Al4IrGe (space group #141) / DFT (r2SCAN) (remark: metallic, and in good metals electrons carry most of the heat) / electronic thermal conductivity by Wiedemann Franz at 300 K: 43 W/(m K) / bulk over shear modulus: 1.93 / longitudinal sound speed: 5.65 km/s / transverse sound speed: 3.13 km/s / mean sound speed: 3.48 km/s / Debye temperature: 398 K / minimum lattice thermal conductivity: 0.98 W/(m K)
Ni3Sc2Y (space group #123) / DFT (r2SCAN) (remark: metallic, and in good metals electrons carry most of the heat) / electronic thermal conductivity by Wiedemann Franz at 300 K: 58 W/(m K) / bulk over shear modulus: 2.47 / longitudinal sound speed: 5.28 km/s / transverse sound speed: 2.71 km/s / mean sound speed: 3.03 km/s / Debye temperature: 353 K / minimum lattice thermal conductivity: 0.91 W/(m K)
HfPdAgIn (space group F-43m) / DFT (r2SCAN) (remark: metallic, and in good metals electrons carry most of the heat) / electronic thermal conductivity by Wiedemann Franz at 300 K: 26 W/(m K) / bulk over shear modulus: 4.62 / longitudinal sound speed: 3.96 km/s / transverse sound speed: 1.62 km/s / mean sound speed: 1.83 km/s / Debye temperature: 208 K / minimum lattice thermal conductivity: 0.58 W/(m K)
Pt2NiW (space group #47) / DFT (r2SCAN) (remark: metallic, and in good metals electrons carry most of the heat) / electronic thermal conductivity by Wiedemann Franz at 300 K (PBEsol): 81 W/(m K) / bulk over shear modulus: 2.18 / longitudinal sound speed: 5.03 km/s / transverse sound speed: 2.68 km/s / mean sound speed: 3.00 km/s / Debye temperature: 369 K / minimum lattice thermal conductivity: 0.99 W/(m K)
ScLaSi3 (space group #63) / DFT (r2SCAN) (remark: metallic, and in good metals electrons carry most of the heat) / electronic thermal conductivity by Wiedemann Franz at 300 K: 19 W/(m K) / bulk over shear modulus: 1.71 / longitudinal sound speed: 6.17 km/s / transverse sound speed: 3.54 km/s / mean sound speed: 3.93 km/s / Debye temperature: 429 K / minimum lattice thermal conductivity: 0.99 W/(m K)
BaLaAg2Sb2 (space group P-3m1) / r2SCAN+rVV10 (remark: metallic, and in good metals electrons carry most of the heat) / electronic thermal conductivity by Wiedemann Franz at 300 K (r2SCAN): 6.0 W/(m K) / bulk over shear modulus: 1.89 / longitudinal sound speed: 3.70 km/s / transverse sound speed: 2.06 km/s / mean sound speed: 2.30 km/s / Debye temperature: 223 K / minimum lattice thermal conductivity: 0.46 W/(m K)
Zr2Sc (space group #63) / DFT (r2SCAN) (remark: metallic, and in good metals electrons carry most of the heat) / electronic thermal conductivity by Wiedemann Franz at 300 K: 14 W/(m K) / bulk over shear modulus: 1.84 / longitudinal sound speed: 5.16 km/s / transverse sound speed: 2.90 km/s / mean sound speed: 3.22 km/s / Debye temperature: 334 K / minimum lattice thermal conductivity: 0.74 W/(m K)
Nb3Ru (space group P4/mmm) / DFT (r2SCAN) (remark: metallic, and in good metals electrons carry most of the heat) / electronic thermal conductivity by Wiedemann Franz at 300 K: 85 W/(m K) / bulk over shear modulus: 2.56 / longitudinal sound speed: 5.89 km/s / transverse sound speed: 2.99 km/s / mean sound speed: 3.35 km/s / Debye temperature: 390 K / minimum lattice thermal conductivity: 1.0 W/(m K)